DFT results

| Compound | Case | Method | Remark | Result |
|---|---|---|---|---|
| Si–Si bond oxidation by H2O2 in the presence of HCl in water (SiH2(OH)-SiH3 cluster model of Si) | 3 additional explicit water molecules, 1 M preassociated etchant, stepwise oxidation | ωB97M-V/SMD//B3LYP-D4 | this method missed its lab check; in ωB97M-V/SMD it lies below a neighboring minimum, so is no barrier from that side | Gibbs free energy of the second transition state (H transfer) relative to the separated reactants at 25 °C 37.4 kJ/mol |
| acid hydrolysis of the Si–N bond in the silicon nitride cluster model Si(NHSiH3)2F-NHSiH3 by H3O⁺ in aqueous solution | 1 M etchant, 3 more waters treated explicitly, associative channel | r²SCAN-D4/SMD//B3LYP-D4 | this method missed its lab check; in ωB97M-V/SMD it lies below a neighboring minimum, so is no barrier from that side | Gibbs free energy of the second transition state (H transfer) relative to the separated reactants at 25 °C 23.0 kJ/mol; Gibbs free energy of TS3 (H transfer) relative to the separated reactants at 25 °C 18.1 kJ/mol |
| the aqueous cleavage of the Ge-Ge bond of GeH(GeH3)(OH)-GeH3 (a cluster model of germanium) by OH⁻ with N(CH3)4⁺ | 3 further explicit waters, etchant at 1 mol/L, its parts already together, associative path | ωB97M-V/C-PCM//B3LYP-D4 | this method missed its lab check; the vibrations don't confirm a saddle | ΔG(TS2, Ge–Ge cleavage) vs. separated reactants at 25 °C 53.2 kJ/mol |
| reaction of the F⁻ anion with NbO(OH)2–ONbO(OH)2 (model compound for Nb2O5) that cleaves the Nb–O linkage in water | 3 added explicit waters, c(etchant) = 1 mol/L, via initial addition of the new group to the metal | r²SCAN-D4/SMD//B3LYP-D4 | this method missed its lab check; no saddle was found, so a constrained structure stands in for it; includes the metal's uptake of water; the metal may hold too few waters; forms with a further bridge, which can be much lower, were left out | Gibbs free energy of TS2 (Nb–O bond cleavage) relative to the separated reactants at 25 °C -23.0 kJ/mol |
| the aqueous cleavage of the Si-N bond of Si(OSiH3)(NH2)2-NHSiH3 (a cluster model of silicon oxynitride) by water (helped by NH3) | 3 further explicit waters, etchant at 1 mol/L, associative path | PBE0-D3(BJ)/SMD//B3LYP-D4 | this method missed its lab check; in ωB97M-V/SMD it lies below a neighboring minimum, so is no barrier from that side | Gibbs free energy of the second transition state (H transfer) relative to the separated reactants at 25 °C 38.1 kJ/mol; Gibbs free energy of TS3 (H transfer) relative to the separated reactants at 25 °C 33.8 kJ/mol; G_rel (TS5, H transfer, 25 °C, zero at separated reactants) 32.7 kJ/mol |
| Ge-Ge bond of the germanium cluster model Ge(GeH3)2(OH)-GeH3 undergoing oxidation by peroxyacetic acid plus HF in aqueous solution | 3 additional explicit water molecules, 1 M preassociated etchant, stepwise oxidation | ωB97M-V/SMD//B3LYP-D4 | this method missed its lab check; probably too high, as this functional overestimates saddles with a long O-O bond | Gibbs energy of the second transition state relative to the separated reactants, 2 Ge-O bonds form, Ge-Ge breaks and O-O breaks, 25 °C 100.9 kJ/mol |
| the aqueous cleavage of the Y-O bond of Y(OH)2(H2O)-OY(OH)2(H2O) (a cluster model of Y2O3) by H3PO4 | 3 further explicit waters, etchant at 1 mol/L, a path on which the metal first binds the new group | ωB97M-V/SMD//B3LYP-D4 | this method missed its lab check; in ωB97M-V/SMD it lies below a neighboring minimum, so is no barrier from that side; includes the metal's uptake of water; the metal may hold too few waters; forms with a further bridge, which can be much lower, were left out | free energy of the Y–O bond-forming/H-transfer transition state TS2 at 25 °C relative to the reactants at infinite separation -144.4 kJ/mol; relative Gibbs energy of TS3 (Y-O scission, 25 °C, separated reactants = 0) -144.1 kJ/mol |
| hydrolysis of the Si–O bond in the SiGe cluster model Si(GeH3)3-OH by H2O in aqueous solution | associative route in pure H₂O, 3 explicit waters in addition to the reactants | r²SCAN-D4/SMD//B3LYP-D4 | this method missed its lab check; in ωB97M-V/SMD it lies below a neighboring minimum, so is no barrier from that side | relative Gibbs energy of TS2 (Si-O cleavage and H transfer, 25 °C, separated reactants = 0) 69.0 kJ/mol |
| aqueous GaCl2(H2O)-OGa(OH)2(H2O) + HF + H3O⁺ reaction (Ga–O cleavage, Ga2O3 cluster model) | with 3 extra waters treated explicitly, 1 mol L⁻¹ preassembled etchant, metal first coordinates the incoming group | LC-ωPBE-D3(BJ)/SMD//B3LYP-D4 | this method missed its lab check; no saddle was found, so a constrained structure stands in for it; includes the metal's uptake of water; the metal may hold too few waters; forms with a further bridge, which can be much lower, were left out | Gibbs free energy of TS2 (Ga–O bond cleavage) relative to the separated reactants at 25 °C -14.9 kJ/mol |
| HF2⁻(aq) with NH4⁺(aq) cleaving the Si-Si bond of Si(OH)-Si at a corner of a ten-atom silicon cluster capped with H modelling a (111) surface | extra explicit H2O: 3, etchant: 1 mol/L, preassociated, mechanism: associative | ωB97M-V/C-PCM//B3LYP-D4 | this method missed its lab check; no saddle was found, so a constrained structure stands in for it | ΔG(separated reactants → TS2) at 25 °C (H transfer with Si–Si bond breaking) 70.9 kJ/mol |
| reaction of H3O⁺(aq) with the GeO2 model cluster Ge(OH)3-OGe(OH)3 that hydrolyzes the Ge–O bond | 1 M etchant, 2 more waters treated explicitly, associative channel | r²SCAN-D4/SMD//B3LYP-D4 | this method missed its lab check; in ωB97M-V/SMD it lies below a neighboring minimum, so is no barrier from that side; probably too high, as the hydronium must stay beside the bond | Gibbs free energy of the second transition state (H transfer) relative to the separated reactants at 25 °C 34.0 kJ/mol; Gibbs free energy change from the isolated reactants to the third transition state (coupled Ge-O cleavage and H transfer) at 25 °C 32.5 kJ/mol |
| rupture of the Si–Br bond of the post-halogen-etch silicon model cluster SiH2(SiH3)–Br by HF(aq) | 1 M etchant, 3 more waters treated explicitly, associative channel | ωB97M-V/SMD//B3LYP-D4 | this method missed its lab check; no saddle was found, so a constrained structure stands in for it | Gibbs free energy of TS2 (Si–Br bond cleavage) relative to the separated reactants at 25 °C -0.9 kJ/mol |
| hydrolysis of the Si–O bond in the SiO2 cluster model Si(OSiH3)F2-OSiH3 by H2O in aqueous solution | associative route in pure H₂O, 6 explicit waters in addition to the reactants | r²SCAN-D4/SMD//B3LYP-D4 | this method missed its lab check; in ωB97M-V/SMD it lies below a neighboring minimum, so is no barrier from that side | ΔG(TS2, 2 H transfers) vs. separated reactants at 25 °C 11.7 kJ/mol |
| aqueous-phase rupture of the Zr–N linkage in ZrF3-NHZr(OH)3, a molecular model of surface-oxidised zirconium nitride, by HF together with H3O⁺ | with 3 extra waters treated explicitly, 1 mol L⁻¹ preassembled etchant, metal first coordinates the incoming group | ωB97M-V/SMD//B3LYP-D4 | this method missed its lab check; includes the metal's uptake of water; the metal may hold too few waters; forms with a further bridge, which can be much lower, were left out | Gibbs free energy of TS2 (Zr–N bond cleavage) relative to the separated reactants at 25 °C -198.1 kJ/mol; G(product complex) − G(separated reactants) at 25 °C -313.4 kJ/mol |
| breaking of the Si–N bond in the SiCN model compound Si(CH3)(NH2)2-NHSiH3 by HF combined with HCl under aqueous conditions | extra explicit H2O: 3, etchant: 1 mol/L, preassociated, mechanism: associative | ωB97M-V/C-PCM//B3LYP-D4 | this method missed its lab check; in ωB97M-V/SMD it lies below a neighboring minimum, so is no barrier from that side | ΔG(TS2, 2 H transfers) vs. separated reactants at 25 °C -53.2 kJ/mol; Gibbs free energy of TS3 (H transfer) relative to the separated reactants at 25 °C -55.0 kJ/mol |
| rupture of the Si–Cl bond of the post-halogen-etch silicon model cluster Si(SiH3)3–Cl by HF(aq) | 1 explicit waters beyond the reactants, c(etchant) = 1 mol/L, associative | ωB97M-V/C-PCM//B3LYP-D4 | this method missed its lab check; no saddle was found, so a constrained structure stands in for it; in ωB97M-V/SMD it lies below a neighboring minimum, so is no barrier from that side | Gibbs free energy of TS2 (Si–Cl bond cleavage) relative to the separated reactants at 25 °C 61.8 kJ/mol |
| the aqueous cleavage of the Si-Si bond of SiH-Si at a corner of a ten-atom cage cut from silicon and capped with H, as on a (111) face (a cluster model of silicon) by OH⁻ with N(CH3)4⁺ | 3 further explicit waters, etchant at 1 mol/L, its parts already together, associative path | ωB97M-V/SMD//B3LYP-D4 | this method missed its lab check; no saddle was found, so a constrained structure stands in for it | ΔG(TS2, Si–Si cleavage) vs. separated reactants at 25 °C 31.5 kJ/mol |
| the aqueous cleavage of the Si-Si bond of Si(OH)3-Si(SiH3)2GeH3 (a cluster model of SiGe) by OH⁻ | 3 further explicit waters, etchant at 1 mol/L, associative path | ωB97M-V/SMD//B3LYP-D4 | this method missed its lab check; in ωB97M-V/SMD it lies below a neighboring minimum, so is no barrier from that side | ΔG(TS2, Si–Si cleavage) vs. separated reactants at 25 °C -0.9 kJ/mol |
| the aqueous cleavage of the Si-Ge bond of SiH2(GeH3)-GeH3 (a cluster model of SiGe) by F⁻ with NH4⁺ | 3 further explicit waters, etchant at 1 mol/L, its parts already together, associative path | r²SCAN-D4/SMD//B3LYP-D4 | this method missed its lab check; no saddle was found, so a constrained structure stands in for it; in ωB97M-V/SMD it lies below a neighboring minimum, so is no barrier from that side | Gibbs free energy of TS2 (Si–Ge bond cleavage) relative to the separated reactants at 25 °C 76.7 kJ/mol |
| acid hydrolysis of the Si–N bond in the silicon nitride cluster model Si(NH2)2(OH)-NH2 by H3O⁺ in aqueous solution | 1 M etchant, 3 more waters treated explicitly, associative channel | ωB97M-V/C-PCM//B3LYP-D4 | this method missed its lab check; in ωB97M-V/SMD it lies below a neighboring minimum, so is no barrier from that side | Gibbs free energy of the second transition state (H transfer) relative to the separated reactants at 25 °C -11.6 kJ/mol; ΔG(TS3, 2 H transfers) vs. separated reactants at 25 °C -8.7 kJ/mol |
| the aqueous cleavage of the Ge-O bond of GeF3-OSi(OH)3 (a cluster model of a silicate of Ge) by OH⁻ | 3 further explicit waters, etchant at 1 mol/L, associative path | ωB97M-V/SMD//B3LYP-D4 | this method missed its lab check; in ωB97M-V/SMD it lies below a neighboring minimum, so is no barrier from that side | ΔG(TS2, 2 H transfers) vs. separated reactants at 25 °C -66.5 kJ/mol; Gibbs free energy change at 25 °C from the separated reactants to transition state 4 (in which 2 H transfers occur) -98.8 kJ/mol; G_rel (TS5, H transfer, 25 °C, zero at separated reactants) -103.8 kJ/mol |
| the aqueous cleavage of the Si-Ge bond of Si(GeH3)(OH)2-GeH3 (a cluster model of SiGe) by OH⁻ | 2 further explicit waters, etchant at 1 mol/L, associative path | PBE0-D3(BJ)/SMD//B3LYP-D4 | this method missed its lab check; in ωB97M-V/SMD it lies below a neighboring minimum, so is no barrier from that side | Gibbs free energy of TS2 (Si–Ge bond cleavage) relative to the separated reactants at 25 °C -5.4 kJ/mol |
| reaction of the F⁻ anion with Si(SiH3)2(OH)–GeH3 (model compound for SiGe) that cleaves the Si–Ge linkage in water | 1 M etchant, 3 more waters treated explicitly, associative channel | ωB97M-V/SMD//B3LYP-D4 | this method missed its lab check; no saddle was found, so a constrained structure stands in for it | Gibbs free energy of TS2 (Si–Ge bond cleavage) relative to the separated reactants at 25 °C 27.7 kJ/mol |
| aqueous cleavage of the Ge-O bond of Ge(GeH3)3-OH (a cluster model of germanium) by acid hydrolysis with H3O⁺ | 1 M etchant, 3 more waters treated explicitly, associative channel | r²SCAN-D4/SMD//B3LYP-D4 | this method missed its lab check; the vibrations don't confirm a saddle | relative Gibbs energy of TS2 (Ge-O cleavage and H transfer, 25 °C, separated reactants = 0) 30.9 kJ/mol |
| reaction of the F⁻ anion with Ge(OH)3–OGe(OH)3 (model compound for GeO2) that cleaves the Ge–O linkage in water | no additional explicit H2O molecules, 1 mol/L etchant, associative route | PBE0-D3(BJ)/SMD//B3LYP-D4 | this method missed its lab check; the vibrations don't confirm a saddle; with so few waters the separated reactants lie too high, so the etchant seems too reactive | Gibbs free energy of TS2 (Ge–O bond cleavage) relative to the separated reactants at 25 °C -20.1 kJ/mol |
| the aqueous cleavage of the Si-O bond of Si(C(CH3)3)(OH)2-OSiH3 (a cluster model of a low-k film or a silane's monolayer) by water (helped by H3PO4) | 3 further explicit waters, etchant at 1 mol/L, associative path | ωB97M-V/C-PCM//B3LYP-D4 | this method missed its lab check; in ωB97M-V/SMD it lies below a neighboring minimum, so is no barrier from that side; a structure keeps a stray imaginary mode | relative Gibbs energy of TS2 (Si-O cleavage and H transfer, 25 °C, separated reactants = 0) 115.6 kJ/mol |
| aqueous cleavage of the Si-Si bond of SiF-Si at a corner of a ten-atom cage cut from silicon and capped with H, as on a (111) face (a cluster model of silicon) by acid hydrolysis with H3O⁺ | 1 M etchant, 3 more waters treated explicitly, associative channel | PBE0-D3(BJ)/SMD//B3LYP-D4 | this method missed its lab check; no saddle was found, so a constrained structure stands in for it; probably too high, as the hydronium must stay beside the bond | ΔG(separated reactants → TS2) at 25 °C (H transfer with Si–Si bond breaking) 165.9 kJ/mol |
| F⁻ attack on the germanium model cluster GeH2(GeH3)-GeH3 with Ge–Ge bond rupture in aqueous solution | adduct-free direct pathway, 1 M etchant, 2 added explicit waters | PBE0-D3(BJ)/SMD//B3LYP-D4 | this method missed its lab check; no saddle was found, so a constrained structure stands in for it | ΔG_TS2 relative to the free reactants (Ge-O bond forming, T = 25 °C) 135.2 kJ/mol |
| HF- and H3O⁺-induced rupture of the Si-O linkage in the Si(CH2OH)(OH)2-OSiH3 cluster (a model of a low-k film or a silane monolayer) in aqueous solution | extra explicit H2O: 3, etchant: 1 mol/L, preassociated, mechanism: associative | ωB97M-V/C-PCM//B3LYP-D4 | this method missed its lab check; in ωB97M-V/SMD it lies below a neighboring minimum, so is no barrier from that side | Gibbs free energy of the second transition state (H transfer) relative to the separated reactants at 25 °C 44.2 kJ/mol; relative Gibbs energy of TS3 (Si-O scission, 25 °C, separated reactants = 0) 19.5 kJ/mol |
| aqueous Si-Sn scission with HF2⁻ as the etching species (SiH2(OH)-SnH3 cluster for SiGeSn) | 1 M etchant, 3 more waters treated explicitly, associative channel | r²SCAN-D4/SMD//B3LYP-D4 | this method missed its lab check; in ωB97M-V/SMD it lies below a neighboring minimum, so is no barrier from that side | Gibbs free energy of TS2 (Si–Sn bond cleavage) relative to the separated reactants at 25 °C 20.9 kJ/mol; ΔG(TS4) vs. separated reactants (H transfer, 25 °C) -23.3 kJ/mol |
| aqueous In(OH)F(H2O)-OIn(OH)2(H2O) + HF + H3O⁺ reaction (In–O cleavage, In2O3 cluster model) | with 3 extra waters treated explicitly, 1 mol L⁻¹ preassembled etchant, metal first coordinates the incoming group | ωB97M-V/C-PCM//B3LYP-D4 | this method missed its lab check; a structure keeps a stray imaginary mode; includes the metal's uptake of water; the metal may hold too few waters; forms with a further bridge, which can be much lower, were left out | free energy of the second transition state with respect to the isolated reactants, In–O bond making and In–O bond breaking, 25 °C -142.3 kJ/mol |
| Hf-O bond cleavage in the Hf(OH)3-OY(OH)2(H2O) cluster model of doped or mixed HfO2 by H3PO4 in aqueous solution | 3 added explicit waters, c(etchant) = 1 mol/L, via initial addition of the new group to the metal | ωB97M-V/SMD//B3LYP-D4 | this method missed its lab check; in ωB97M-V/SMD it lies below a neighboring minimum, so is no barrier from that side; includes the metal's uptake of water; the metal may hold too few waters; forms with a further bridge, which can be much lower, were left out | Gibbs free energy of the second transition state (H transfer) relative to the separated reactants at 25 °C -167.8 kJ/mol |